Calculated properties

According to Boltzmann transport at a constant relaxation time (r²SCAN's bands fitted to HSE06's, with spin-orbit coupling), Li2MgH4 in No. 55 has a hole conductivity effective mass at p = 10²¹ cm⁻³ and 600 K of 1.17 m_0, a Seebeck coefficient at 600 K and a hole concentration of 10²¹ cm⁻³ in the constant relaxation time approximation of 146 μV K⁻¹, an n-type power factor anisotropy at 600 K (best-axis peak over worst-axis value at the same doping) of 1.7, a peak σS² along the most favourable axis relative to σS² along the least favourable axis at equal p-type doping (600 K) of 4.3, a N_v*K* at 600 K for an electron density of 10²¹ cm⁻³ of 2.4 and a complexity factor N_v*K* for p-type doping of 10²¹ carriers/cm³ at 600 K of 3.9.